Computed values

1. Ru(0001) with one hcp-bound O atom per four top-layer Ru atoms (2×2 periodicity), N atom (bonded to N and O) of intact adsorbed N2O, surface coverage 0.99 nm⁻²: PBEsol ΔSCF on r²SCAN+rVV10 geometries (remark: at best metastable, as a reacted form is lower) core-level N 1s binding energy (from the Fermi level, calibrated to one measured line) 402.69 eV
2. interstitial O in amorphous InGaZnO4 of low density (4.75 g/cm³), at a site where it rests at charge 0 as a peroxide ion, with O bonded to Ga at 1.86 Å, and O bonded to Zn at 1.97 Å, In at 2.14 Å: HSE06 (remark: a learned potential made the glass; not checked against measurements, and a related check on crystals missed; a single hole may be bound too weakly; one site in one model) effective correlation energy U -0.73 eV